| formula | space group | case | theory | electron work function [eV] |
|---|---|---|---|---|
| Ni2RhIr | I-4m2, #119 | (100)-oriented surface, 3.6 Å slab | r²SCAN+rVV10 | 5.26 |
| AuPt2Fe | R-3m, #166 | (11-20)-oriented surface, 4.1 Å slab | HSE12s | 4.62 |